First-principles data

At the RPA@r²SCAN level, tantalum vanadium boride (Ta₂VB₄) [Immm] shows an enthalpy of formation of -0.77 eV atom⁻¹. According to DFT-LDA, sodium lithium telluride (NaLiTe) [P-62m] (remark: doubtful: it includes the strain energy of another functional's geometry) has an enthalpy of formation of -1.02 eV atom⁻¹. At the GGA-PBEsol level, half-Heusler IrTiAs shows an enthalpy of formation of -0.84 eV atom⁻¹. At the HSE level, InGa5NPSb4 [Pmm2] shows an enthalpy of formation of -0.17 eV atom⁻¹. At the GGA-PBEsol level, TiSi₃C₄ [R3m] shows an enthalpy of formation of -0.17 eV atom⁻¹. According to GGA-PBEsol, hafnium oxide (Hf₂O) [P4₂/mnm] has an enthalpy of formation of -1.74 eV atom⁻¹. At the PET-OMAD-S (machine-learned potential) level, ZrNbVN3 [Cm] shows an enthalpy of formation of -1.38 eV atom⁻¹. According to PBEsol+D3(BJ), ZnHgCdMgTe₄ [Pm] (remark: doubtful: it includes the strain energy of another functional's geometry) has an enthalpy of formation of -0.32 eV atom⁻¹. According to GGA-PBEsol, Ba2Ag2SeTeF2 [P4mm] has an enthalpy of formation of -2.02 eV atom⁻¹. According to DFT-LDA, cobalt molybdenum fluoride (CoMoF₆) [R-3] (remark: not the ground state; doubtful: it relaxed to a cell whose proportions differ from the given one's by over 8%) has an enthalpy of formation of -2.52 eV atom⁻¹. According to PET-MAD-S 1.6+D3(BJ) (machine-learned potential), lithium magnesium cadmium arsenide (Li₂MgCdAs₂) [P-4m2] has an enthalpy of formation of -0.77 eV atom⁻¹. According to PET-OMat-S (machine-learned potential), intermetallic HfZrCuZn [P4mm] has an enthalpy of formation of -0.17 eV atom⁻¹. At the DFT-LDA level, intermetallic Au₄Cu₂Ga [I4/mmm] (remark: doubtful: it includes the strain energy of another functional's geometry) shows an enthalpy of formation of -0.05 eV atom⁻¹. When TiBaO3 (P4mm) is measured, the formation enthalpy is -1659.8 kJ/mol (298 K). At the r²SCAN+D3(BJ) level, tetragonal perovskite TiBaO₃ shows an enthalpy of formation of -3.46 eV atom⁻¹. According to r²SCAN, intermetallic MgPtAgIn [F-43m] has an enthalpy of formation of -0.49 eV atom⁻¹. At the GGA-PBEsol level, intermetallic W₆MoRh [Cmmm] shows an enthalpy of formation of 0.09 eV atom⁻¹. At the DFT-LDA level, PtRh3 [Cmmm] shows an enthalpy of formation of -0.01 eV atom⁻¹. At the MACE-MPA-0 (machine-learned potential) level, intermetallic RhNi₂Zn₃ [P4/mmm] shows an enthalpy of formation of -0.30 eV atom⁻¹. At the HSE level, MoBiAs [Cmc21] shows an enthalpy of formation of 0.21 eV atom⁻¹. According to HSE, Zn2As2O7 [C2/m] has an enthalpy of formation of -1.39 eV atom⁻¹. At the r²SCAN+rVV10 level, ZrHfSe₂Te₂ [P-3m1] (remark: doubtful: it includes the strain energy of another functional's geometry) shows an enthalpy of formation of -1.29 eV atom⁻¹. At the r²SCAN+SOC level, AlScN2 [C2/m] shows an enthalpy of formation of -1.67 eV atom⁻¹. According to MACE-MPA-0 (machine-learned potential), intermetallic Zr₂NbMo₅ [C2/m] has an enthalpy of formation of 0.04 eV atom⁻¹. At the DFT-LDA level, ZnAsI [Cmcm] shows an enthalpy of formation of -0.49 eV atom⁻¹. At the vdW-DF2 level, ZrSe2I2 [C2/m] shows an enthalpy of formation of -1.04 eV atom⁻¹. At the r²SCAN level, mercury magnesium oxide (HgMg₃O₄) [P-4m2] shows an enthalpy of formation of -2.17 eV atom⁻¹. At the DFT-LDA level, Hf2As3S [P4mm] shows an enthalpy of formation of -1.01 eV atom⁻¹. According to HSE, ScGe₂SbSe₅ [Cm] has an enthalpy of formation of -0.65 eV atom⁻¹. At the WC level, Ti₆C₃N₂ [C2/m] (remark: doubtful: it includes the strain energy of another functional's geometry) shows an enthalpy of formation of -1.47 eV atom⁻¹. At the AM05 level, intermetallic TaNbAg₃ [Cmcm] (remark: doubtful: it includes the strain energy of another functional's geometry) shows an enthalpy of formation of 0.25 eV atom⁻¹. At the GAM level, Al₄N₃P [Cm] shows an enthalpy of formation of -0.20 eV atom⁻¹. According to WC, Sr4Te2BrCl3 [Cm] (remark: doubtful: it includes the strain energy of another functional's geometry) has an enthalpy of formation of -2.17 eV atom⁻¹.